a-In–Ga–Zn–O with cation ratio In:Ga:Zn = 3:2:1, O atom (bonded to 2 In, 1 Ga and 1 Zn; 3.86 Å from the defect) at interstitial H (charge +1; as a hydroxyl; nearest metals Ga at 2.4 Å, Ga at 2.6 Å, Ga at 2.6 Å, In at 2.6 Å and In at 2.9 Å) by HSE06 on r2SCAN geometries (remark: such values missed their lab check; a learned potential made the glass; the sign means little, as η is near 1) → oxygen-17 quadrupolar coupling C_Q 2.61 MHz
amorphous oxide of In and Zn in the atomic ratio 2:1, O atom (bonded to 3 In at 2.02 to 2.07 Å), undefected host, quenched structure no. 6 by r2SCAN with semicore states (remark: such values missed their lab check; a learned potential made the glass) → oxygen-17 quadrupolar coupling C_Q 5.07 MHz
amorphous oxide of In and Zn in the atomic ratio 5:1, O atom (bonded to 4 In; 3.17 Å from the defect) at an O vacancy holding two H (charge +2; as one H on metal and a hydroxyl; the missing O was bonded to 3 In; nearest metals In at 2.0 Å, In at 2.1 Å, In at 2.3 Å, Zn at 3.4 Å and In at 3.6 Å) by LAK on r2SCAN geometries (remark: such values missed their lab check; a learned potential made the glass) → oxygen-17 quadrupolar coupling C_Q 1.61 MHz
amorphous In-Ga oxide (In:Ga = 3:1), O atom (bonded to 2 In and 1 Ga at 1.86 to 2.24 Å), defect-free, quenched sample 5 by r2SCAN with semicore states (remark: such values missed their lab check; a learned potential made the glass; the sign means little, as η is near 1) → oxygen-17 quadrupolar coupling C_Q -4.32 MHz
amorphous Ga-Zn oxide (Ga:Zn = 1:1), O atom (bonded to 1 Ga and 2 Zn; 2.98 Å from the defect) at an O vacancy with one H 2.2 Å away (charge -1; as H on metal; the missing O was bonded to 1 Ga and 3 Zn; the metals nearest to the vacant site are Zn at 1.5 Å, Zn at 1.9 Å, Zn at 2.1 Å, Ga at 2.3 Å and Ga at 3.4 Å) by LAK on r2SCAN geometries (remark: such values missed their lab check; a learned potential made the glass; the structure isn't a minimum in HSE06; metals trap two of the electrons) → oxygen-17 quadrupolar coupling C_Q 4.26 MHz
a-In–Ga–Zn–O with cation ratio In:Ga:Zn = 3:1:2, O atom (neighbours Zn at 1.95 Å (which has 4 O), In at 2.13 Å (5 O), In at 2.16 Å (5 O), In at 2.17 Å (6 O); 2.59 Å from the defect) at an O vacancy (charge 0; the missing O was bonded to 4 In; nearest metals In at 2.0 Å, In at 2.1 Å, In at 2.2 Å, In at 2.6 Å and Ga at 3.5 Å) by HSE06 on r2SCAN geometries (remark: such values missed their lab check; a learned potential made the glass; includes a lasting rearrangement of the glass) → oxygen-17 quadrupolar coupling C_Q 2.22 MHz, EFG asymmetry parameter η 0.72
amorphous oxide of In and Ga in the atomic ratio 1:2, O atom (bonded to 3 Ga; 2.58 Å from the defect) at an O vacancy holding one H (charge -1; as H on metal; the missing O was bonded to 1 In and 2 Ga; nearest metals Ga at 1.7 Å, Ga at 1.9 Å, In at 2.2 Å, In at 3.2 Å and Ga at 3.5 Å) by LAK on r2SCAN geometries (remark: such values missed their lab check; a learned potential made the glass; the structure isn't a minimum in HSE06; metals trap two of the electrons, and in HSE06 such forms are almost never as stable as charge +1) → oxygen-17 quadrupolar coupling C_Q 6.39 MHz
amorphous oxide of Ga and Zn in the atomic ratio 1:2, O atom (neighbours Ga at 1.83 Å (which has 4 O), Ga at 1.95 Å (5 O), Zn at 2.14 Å (4 O), Zn at 2.37 Å (5 O); 2.97 Å from the defect) at an O vacancy (charge +2; the missing O was bonded to 2 Ga and 1 Zn; nearest metals Zn at 2.8 Å, Ga at 2.9 Å, Ga at 3.0 Å, Zn at 3.0 Å and Ga at 3.3 Å) by LAK on r2SCAN geometries (remark: such values missed their lab check; a learned potential made the glass; includes a lasting rearrangement of the glass; the sign means little, as η is near 1) → oxygen-17 quadrupolar coupling C_Q -3.02 MHz, EFG asymmetry parameter η 0.92